wurtzite AlN, pair made of calcium replacing aluminum and scandium replacing aluminum, charge +1, spin 1, about Cs symmetry, nucleus: Al with 4 N at 1.86 to 1.90 Å, 1.9 Å from the atom with the most spin, mean of 2 alike by HSE06 (remark: the isotropic part lacks core polarization) -> isotropic component of the aluminum-27 hyperfine interaction -12.6 MHz, ²⁷Al dipolar hyperfine coupling b (A∥ = a_iso + 2b) 0.46 MHz
B4 ZnO, pair made of sodium replacing zinc and sodium replacing zinc, charge-state-specific ground-state geometry by DD-r2SCAN (remark: the pair may not be bound; not checked against measurements) -> minimum principal component of the elastic dipole tensor, charge state -2, Fermi level at the valence band maximum (positive for expansion) 8.1 eV, intermediate principal value of the elastic dipole tensor (positive = expansive) for charge state -2, Fermi level at the VBM 10.3 eV, most positive principal value of the elastic dipole tensor for charge state -2, Fermi level pinned at the VBM (positive for an expansive defect) 10.3 eV
reaction Ni(CH2CHCH2)(Cp)* → Ni(Cp)* + CH2CHCH2* on Ni-terminated δ-Ni2Si(100) (axes b < a < c) precovered with 3.8 Cl per nm², 1.05 nm² surface supercell by harmonic transition-state theory on optB88-vdW//rev-vdW-DF2 (remark: the same calculation in rev-vdW-DF2 missed its lab check on clean surfaces' barriers; the layer rearranges into a higher form than its reference, and a lower one may exist; the barrier may be too high, as the path starts above the reactants' lowest state; may be too fast, as any rise to the separated fragments isn't counted) -> lg(k_fwd/s⁻¹) at 200 °C 9.4, lg(k_fwd/s⁻¹) at 300 °C 10.1, lg(k_fwd/s⁻¹) at 400 °C 10.6
bare Mo(110), band of the symmetric Mo-C stretch of CH2 bonded to C and three Mo (mixed with the skeletal bend at Mo bonded to C and 10 Mo; one mode per cell) at the reacting site after the step Et* → CH2=CH2* + H* (earlier: Et is adsorbed alone), 1.1 nm² cell by rev-vdW-DF2 (remark: such values missed their lab check in r2SCAN+rVV10; the product may have lower forms) -> harmonic normal-mode frequency 386 1/cm
MoO2Cl2 on an otherwise clean Ni(100) surface, not dissociated, surface concentration 1.04E14 cm-2 by vdW-DF2 (remark: at best metastable, as a reacted form is lower in r2SCAN+rVV10) -> length of the shortest adsorbate-to-surface Mo-Ni bond 2.58 Å
aqueous-phase reaction of OH⁻ with Ge(GeH3)(OH)2-GeH3 (Ge cluster model) that breaks the Ge-Ge bond, plus 4 explicit H2O, etchant conc. 1 M, proceeding associatively by ωB97M-V/C-PCM//B3LYP-D4 (remark: this method missed its lab check; the change with temperature is unreliable; ωB97M-V's barriers for Ge and SiGe are far above those from measured etch rates) -> log10 of the pseudo-first-order Eyring rate constant per bond in s⁻¹ at 80 °C and 1 mol/L etchant 3.3
InMe3 adsorbed on hydroxylated α-Al2O3(0001), with 5.1 terminal OH and 5.1 bridging OH per nm², coverage 0.73 per nm², intact by rev-vdW-DF2//r2SCAN+rVV10 (remark: not checked against measurements; partly dissociated, with a bond stretched by over 18%; a bond of the surface opens) -> ΔE_ads (negative means binding) -0.87 eV
H3SiNMe2 on the clean GaP(110) surface, not dissociated, surface concentration 0.80E14 cm-2 by r2SCAN+rVV10 -> distortion energy of the surface on adsorption 0.35 eV, adsorbate distortion energy 0.29 eV, interaction energy (E_int) of the distorted fragments, adsorbate and surface -1.66 eV, nonlocal vdW term of the adsorption energy -0.38 eV
diamond-cubic Ge, pair made of carbon at a substitutional site and gallium at a substitutional site, at the measured lattice, charge -1, C3v symmetry, local vibrational mode: the highest of 2, 2-fold degenerate by PBEsol -> harmonic mode frequency ω (64-site supercell, Brillouin zone sampled at one point) 531 1/cm
MeOH adsorbed on GaN(0001), with H on three in four of the top Ga atoms, not dissociated, surface concentration 0.95E14 cm-2 by r2SCAN+rVV10 (remark: the slab has an unscreened polarization field) -> distortion energy of the surface on adsorption 0.21 eV, adsorbate distortion energy 0.05 eV, interaction energy (E_int) of the distorted fragments, adsorbate and surface -1.79 eV, nonlocal vdW term of the adsorption energy -0.22 eV, adsorption-induced change in zero-point energy 0.07 eV, maximum harmonic frequency of the adsorbate 3445 1/cm
Ni(CH3CH(CH2)CH3)(tmeda)Cl adsorbed on Al-terminated Ni2Al3(10-11), tmeda: tetramethylethylenediamine by rev-vdW-DF2 (remark: some starts fell apart, so it may be short-lived) -> net atoms-in-molecules (AIM) charge of the adsorbate -0.93 e, work-function difference between the surface with and without the adsorbate, one adsorbate per 1.93 nm² -1.29 eV, maximum harmonic vibrational wavenumber of the adsorbate 3055 1/cm
4H-SiC (P63mc), vanadium (V, which isn't a vacancy) on Si's site next to interstitial H, 4H polytype, charge -1, spin 1/2, on the hexagonal site of Si, about Cs symmetry, nucleus: V with 1 H at 1.66 Å and 4 C at 1.97 to 2.07 Å, part of the defect and with the most spin by r2SCAN on HSE06 geometries (remark: not checked against measurements; the sign means little, as η is near 1) -> quadrupole coupling constant e²qQ/h for ⁵¹V 9.66 MHz